First-principles data

- orthorhombic TaAuTe₅ (Cmcm): r2SCAN+rVV10 imaginary part of the interband dielectric function at 0.5 eV 24, imaginary part of the interband dielectric function at 0.75 eV 20, imaginary part of the interband dielectric function at 1 eV 19, imaginary part of the interband dielectric function at 1.25 eV 18, imaginary part of the interband dielectric function at 1.5 eV 15, imaginary part of the interband dielectric function at 2 eV 14
- tetragonal PdTiMg (P4/nmm): r2SCAN imaginary part of the interband dielectric function at 0.5 eV 61, imaginary part of the interband dielectric function at 0.75 eV 28, imaginary part of the interband dielectric function at 1 eV 22, imaginary part of the interband dielectric function at 1.25 eV 27, imaginary part of the interband dielectric function at 1.5 eV 38, imaginary part of the interband dielectric function at 2 eV 26
- tetragonal CdAg₅Ba (I4̄m2): r2SCAN imaginary part of the interband dielectric function at 0.5 eV 56, imaginary part of the interband dielectric function at 0.75 eV 40, imaginary part of the interband dielectric function at 1 eV 34, imaginary part of the interband dielectric function at 1.25 eV 29, imaginary part of the interband dielectric function at 1.5 eV 31, imaginary part of the interband dielectric function at 2 eV 10
- cubic CoRb₄H₆ (Im3̄m): r2SCAN imaginary part of the interband dielectric function at 3 eV 0.09, imaginary part of the interband dielectric function at 5 eV 0.67
- SrCaAl4 (F-43m): r2SCAN imaginary part of the interband dielectric function at 0.5 eV 76, imaginary part of the interband dielectric function at 0.75 eV 38, imaginary part of the interband dielectric function at 1 eV 28, imaginary part of the interband dielectric function at 1.25 eV 17, imaginary part of the interband dielectric function at 1.5 eV 24, imaginary part of the interband dielectric function at 2 eV 15
- orthorhombic SnZn₂Mg₆ (Immm): r2SCAN imaginary part of the interband dielectric function at 3 eV 7.6, imaginary part of the interband dielectric function at 5 eV 1.6
- HfIr6Al5 (Immm): r2SCAN imaginary part of the interband dielectric function at 0.5 eV 43, imaginary part of the interband dielectric function at 0.75 eV 39, imaginary part of the interband dielectric function at 1 eV 23, imaginary part of the interband dielectric function at 1.25 eV 19, imaginary part of the interband dielectric function at 1.5 eV 16, imaginary part of the interband dielectric function at 2 eV 13
- tetragonal Zr₂PbO₂ (I4/mmm): r2SCAN imaginary part of the interband dielectric function at 0.5 eV 17, imaginary part of the interband dielectric function at 0.75 eV 20, imaginary part of the interband dielectric function at 1 eV 14, imaginary part of the interband dielectric function at 1.25 eV 13, imaginary part of the interband dielectric function at 1.5 eV 11, imaginary part of the interband dielectric function at 2 eV 7.9